Sc6MnIn2 (P-62m)
functional: r2SCAN
color coordinate L*: 71
CIELAB a* (+ red, − green): 3
b* coordinate in CIELAB colour space: -2
C*$_{ab}$: 3

Br$_6$Fr$_2$RbSb (Fm$\bar{3}$m)
functional: r2SCAN+rVV10
Rb 4p electron count per atom (filled states): 6.0
barycentre of the filled part of the Rb 4p band referenced to the valence band edge E$_v$: -9.85 eV
Sb 5s electron count per atom (filled states): 2.0
barycentre of the filled part of the Sb 5s band referenced to the valence band edge E$_v$: -7.32 eV
Sb 5p electron count per atom (filled states): 2.1
Br 4p electron count per atom (filled states): 5.6